formula; symmetry; system; theory; remark; result; experiment
TbPtIn; P-62m; -; r2SCAN; 4f moments left out; net moment 0.00 μB per atom; -
CaIn2O4; Fd-3m; -; r2SCAN, of the electrons alone, at long wavelengths; -; "birefringence 0.000; refractive index 1.927"; -
CdSb4O9; P2/c; -; r2SCAN; -; net moment 0.00 μB per atom; -
MnFeGaO4; Imma; -; r2SCAN+U; -; "shear modulus 71 GPa; Young's modulus 190 GPa"; -
Ca4BiI5; C2/m; -; HSE06; -; volume 40.2 Å³ per atom; -
La3Cu2; C2/m; (20-1) surface; r2SCAN; -; surface energy 0.74 J/m²; -
La2Ni4GeP3; P4mm; -; r2SCAN; -; "density 7.07 g/cm³; energy above competing phases 35 meV/atom; cohesive energy 5.02 eV/atom; states at Fermi level 0.46 per eV per atom"; -
Sr3GaN3; P63/m; -; HSE06; -; theoretical least direct gap 1.53 eV; -
Zr4Os2In5; Pbam; -; r2SCAN; -; bulk modulus 109 GPa; -
Pb2IClF2; P4mm; -; HSE06; -; theoretical band gap 3.37 eV; -
Ba6Mg23; Fm-3m; -; r2SCAN; -; energy of formation -0.08 eV per atom; -
ZrTiZn2; P4/mmm; -; r2SCAN; -; "ratio of the second-greatest to the greatest of the three principal plasma energies 1; share of sunlight that a flat surface absorbs 44 %; transmittance of daylight through a film 10 nm thick 23 %; plasmonic quality −ε1/ε2 at 300 nm 0.066; reflectance at 300 nm 42 %; contrast of the reflectance between polarisations at 300 nm 3 points"; -
MgPdF6; R-3; temperature: 300, mass of: Pd, mass: 24.3; Boltzmann equation in r2SCAN, with Pd's mass set to 24.3; -; "mean lattice thermal conductivity at 300 K by the Boltzmann equation in r2SCAN, with one element's mass changed 9.41 W/(m K); lattice thermal conductivity in its best direction at 300 K by the Boltzmann equation in r2SCAN, with one element's mass changed 12.02 W/(m K); lattice thermal conductivity in its worst direction at 300 K by the Boltzmann equation in r2SCAN, with one element's mass changed 8.10 W/(m K); ratio of the best direction's lattice thermal conductivity to the worst's at 300 K by the Boltzmann equation in r2SCAN, with one element's mass changed 1.48; mean lattice thermal conductivity with one isotope of each element at 300 K by the Boltzmann equation in r2SCAN, with one element's mass changed 9.45 W/(m K); mean width of the phonons, as a share of their frequency, at 300 K by the Boltzmann equation in r2SCAN, with one element's mass changed 1.83 %"; -
Ga2Te5; C2/m; gap: own, wavelength: 589, thickness: 500; r2SCAN+rVV10; -; "theoretical height of the onset of absorption above the band gap 0.40 eV; theoretical Kane energy of the transition across the least direct gap 0.11 eV; refractive index at 589 nm 4.74; birefringence at 589 nm 1.904"; -
chalcopyrite ZnGeP2; I-42d; -; r2SCAN; -; energy of formation -0.29 eV per atom; formation enthalpy = -96.7 kJ/mol, or -0.251 eV/atom
CaAu2; Imma; -; the Boltzmann equation for a metal (r2SCAN, scaled by Ziman's formula, with PBEsol's spin-orbit correction); -; phonon-limited resistivity at 77 K by Ziman's formula in r2SCAN, with any correction for spin-orbit coupling 3.09 μΩ cm; -
NaInCl3; P21; -; r2SCAN; -; net moment 0.00 μB per atom; -
BaTe2O6; Cmcm; -; r2SCANh; -; static permittivity 26.4; static permittivity = 21 (ceramic, at microwave frequency)
HfAs2; Pnma; -; r2SCAN; -; "logarithmic mean energy of the phonons that couple 16.4 meV; product of λ and the phonons' mean square energy in r2SCAN 53 meV²"; -
MnCoSi4(110); I4/m; -; r2SCAN; -; surface energy 1.20 J/m²; -
Li4Ni3Mn(PO4)4; Pm; -; r2SCAN+U; -; "shear modulus 61 GPa; Young's modulus 153 GPa"; -
ZnFe2Sb2O8(OH)2; P21/c; -; r2SCAN+U; -; bulk modulus 66 GPa; -
Li3Mg4Ni(102); P4/mmm; -; r2SCAN; -; work function 3.20 eV; -
Sc6Ir2O; P21/c; -; r2SCAN; -; phonon-limited resistivity at 300 K along the best direction in r2SCAN 191.01 μΩ cm; -
K2Mg2Si2O7; P-31m; (10-11) surface; r2SCAN; -; surface energy 0.85 J/m²; -
LiAg3O2; Ibam; -; r2SCAN; -; energy of formation -0.67 eV per atom; -
Sc3Cu3Zn; Cmcm; -; r2SCAN; -; theoretical band gap 0.00 eV; -
TaBr4Cl; P-1; -; r2SCAN; -; energy of formation -1.18 eV per atom; -
CdS; P63mc; -; r2SCAN; -; "density 4.73 g/cm³; energy above competing phases -416 meV/atom; cohesive energy 2.81 eV/atom"; "CdS (hexagonal, P63mc): density = 4.8 g/cm³; CdS (phase not stated): cohesive energy = 2.78 eV per atom (atomization energy per formula unit)"
Ba3Si2As4; C2/c; -; r2SCAN with independent particles and HSE06's gap; -; "spread of the onset of absorption between polarisations 0.19 eV; electronic permittivity by independent particles 8.70; limiting solar efficiency of a film 500 nm thick 23.5 %; absorption coefficient at 589 nm 10.53 per μm"; -
Ti4MoTe4; I4/m; spin-paired calculation; r2SCAN+rVV10; -; energy of formation -0.74 eV per atom; -
L12 Fe3Ni; -; -; r2SCAN; -; energy of formation 0.02 eV per atom; -